Computed values

According to detailed balance with unit sticking on RPBE//rev-vdW-DF2, AlClI2(ads) on Al3Ti(110) with Al termination (remark: the same calculation in rev-vdW-DF2 missed its lab check on binding energies; some starts fell apart, so it may be short-lived) has a log₁₀ of the desorption rate coefficient in s⁻¹ at 200 °C of 4.1, a log₁₀ of the desorption rate coefficient in s⁻¹ at 300 °C of 6.4 and a log₁₀ of the desorption rate coefficient in s⁻¹ at 400 °C of 8.0. According to transition-state theory on optB88-vdW//r2SCAN+rVV10, (cyclopentadienyl)tris(dimethylamido)hafnium adsorbed on a full inhibitor layer of ethanethiol (bound by EtSH + OH* → C2H5S* + H2O; 3.3 per nm²) on amorphous HfO2 with 6.7 OH/nm² (1.19 nm² of surface per supercell) (remark: not checked against measurements; one patch of a glass that a learned potential made; with estimated vibrations) has an activation energy of non-dissociative desorption at 250 °C (Arrhenius) of 1.03 eV, a log10 of the rate coefficient for molecular desorption in s⁻¹ at 150 °C of 6.8, a log10 of the rate coefficient for molecular desorption in s⁻¹ at 250 °C of 9.2 and a log10 of the rate coefficient for molecular desorption in s⁻¹ at 350 °C of 10.8.